First-principles data

At the hybrid DFT (HSE06) level, copper incorporated on the gallium sublattice in La4Ga2Al in #166 (1 in every 8 substituted) shows a substitutional energy of 1.0 eV. At the DFT-PBEsol level, germanium incorporated on the antimony sublattice (9-fold site) in BaPd6Sb4 in #187 (1 in every 12 substituted) shows a substitutional energy of 0.0 eV.